HBr-covered AlN(10-10) (2.2 HBr/nm², initially bare) (0.93 nm² cell) was studied in r²SCAN+rVV10 (remark: from a provisional projection), where its mean Br-Al ICOHP for added Br bonded to 1 Al equals -6.52 eV and its ICOBI_avg (Br–Al) for added Br with 1 Br–Al bonds equals 0.84.

Within r²SCAN+rVV10, Br-covered Al(111) at a coverage of 7.3 Br atoms/nm², starting from the clean surface (0.83 nm² cell) (remark: a rebuilt layer, which a real surface needn't reach; from a provisional projection) is found to have a mean Br-Al ICOHP for added Br bonded to 2 Al of -3.63 eV and an ICOBI_avg (Br–Al) for added Br with 2 Br–Al bonds of 0.51.